Simulation summary

Within vdW-DF-C09, a (100) slab of perovskite RuYO3 (5.8-Å-thick slab) (remark: doubtful) is found to have an E_vac − E_VBM of 4.41 eV.
Within r2SCAN+rVV10, Li2Cu2TiS4 [I-42m] is found to have a calculated minimum direct band gap of 1.997 eV.